First-principles data

RPBE on rescaled r2SCAN geometries gives the Al-B pair (Al on Mo's site and interstitial B) in Mo (Im-3m) (108-site supercell) (remark: not checked against measurements; too high if a lone guest has a lower form; the interaction reaches far, so further shells and periodic images may matter) a binding energy (of the most stable configuration found, positive if they attract) of 0.324 eV.